Simulation summary

MACE-MPA-0 (machine-learned potential) gives ScFe3 (R-3m) an arithmetic mean of the Voigt and Reuss shear moduli of 68.28 GPa, a modulus of elasticity (Hill average) of 172.2 GPa, an elastic modulus C11 of 209.3 GPa, an elastic modulus C12 of 74.09 GPa, an elastic modulus C13 of 71.48 GPa and an elastic modulus C33 of 228.9 GPa.
r2SCAN predicts that a (100)-oriented surface of BaZn2AsSb (P4/nmm) (7.3 Å film) has a near-Fermi-level density of states (DOS, window half-width ≈ 0.2 eV) of 0.381 states/eV per atom.
HISS predicts that a (110)-oriented surface of Ba5Mg (P4/mmm) (12.3 Å film) has a calculated energy band gap of 0.00 eV.
DD-PBE0 predicts that Sr3Al3Ge2NbO14 (P321) has a median optical transition energy of 13.10 eV.
r2SCAN predicts that a neutral vacant Sn site in MnPt9Sn2 (P4/mmm) (24-atom cell) has a near-Fermi-level density of states (DOS, window half-width ≈ 0.4 eV) of 0.711 states/eV per atom, a spin polarization P close to the Fermi level of 10.51 %, a total spin moment ms of the cell of 9.948 μ_B and a largest on-site spin moment of 4.276 μ_B.
vdW-DF2 predicts that YTa7Se4 (Imm2) (far pair) (remark: doubtful: it includes the strain energy of another functional's geometry) has a pair interaction energy (negative = attractive) of -2.729 eV.
PBEsol predicts that Ge on the Pt site in L10 NiPt (1 in 16) has a substitution energy E_sub of -0.75 eV.
PET-OMat-S (machine-learned potential) predicts that YMnPdSi2 (I-4m2) has an arithmetic mean of the Voigt and Reuss shear moduli of 57.15 GPa, a modulus of elasticity (Hill average) of 138.6 GPa, an elastic modulus C11 of 147.4 GPa, an elastic modulus C12 of 46.15 GPa, an elastic modulus C13 of 46.06 GPa and an elastic modulus C33 of 152.0 GPa.
B1WC predicts that Mg substituting for Si in ZrSiO4 (I41/amd) (1 in 6) has a calculated maximum gap around the Fermi energy of 4.833 eV, a calculated HOMO-LUMO gap of 0.000 eV, a total spin moment ms of the cell of 2 μ_B and a largest on-site spin moment of 0.316 μ_B. Experiment gives undoped ZrSiO4 (body-centred tetragonal, I41/amd) a band gap of 6.5 eV (approximate).
HISS predicts that In2ZrI6 (R-3) has a calculated Eg^dir of 2.255 eV.
r2SCAN gives a (110)-oriented surface of Rh4Al (I4/m) (8.4 Å film) a surface energy per unit area of 2.64 J m-2.
r2SCAN gives Mn on the Si site in Si2CN4 (Aea2) (25% Mn) (remark: doubtful: two programs disagree under PBEsol) a largest on-site spin moment of 2.858 μ_B.
PBEsol gives a (100)-oriented surface of Sr2TaO4 (I4/mmm) (8.0 Å film) a surface energy per unit area of 0.98 J m-2.
SevenNet-0+D3(BJ) (machine-learned potential) predicts that Fe on the Ga site (site 6 of 7) in ordered Ga0.875Al0.125P0.25As0.75 (R3m) (1 in 21) has a substitution energy E_sub of 1.23 eV.
TASK gives a film with its surfaces parallel to the (0001) planes of IrZn2Ge (about 8 Å thick (on the ordered crystal's own axes)) (remark: doubtful) an E_vac − EF of 3.52 eV.
HSEsol+SOC gives a (110)-oriented surface of LaYRuCu (F-43m) (4.9 Å film) an E_vac − EF of 2.72 eV.
HSE06 predicts that Cr substituting for P in CuPN2 (I-42d) (1 in 8) (remark: doubtful) has a substitution energy E_sub of 1.47 eV.
r2SCAN predicts that a (001)-oriented surface of Ti2Sn (I4/mmm) (9.0 Å film) has an E_vac − EF of 3.51 eV.
PET-OMat-S (machine-learned potential) gives ordered PbSe0.75Te0.25 (P21/m) a ΔEf of -0.52 eV/atom.
PBEsol gives a (11-20)-oriented surface of LaAuGe (P-6m2) (6.6 Å film) an E_vac − EF of 3.82 eV.
r2SCAN gives a (100)-oriented surface of NbMoN (P4/nmm) (9.2 Å film) a surface energy per unit area of 3.24 J m-2.
LDA (VWN) predicts that Sr6ZrO8 (Fm-3m) has a calculated energy band gap of 3.65 eV.
TM gives Ta3Ir3RuAl (I4/mmm) a mean atomic volume of 15.1 Å^3/atom.
PBEsol predicts that ordered HfAs0.5P0.5 (R3m) has a bulk modulus K of 145 GPa.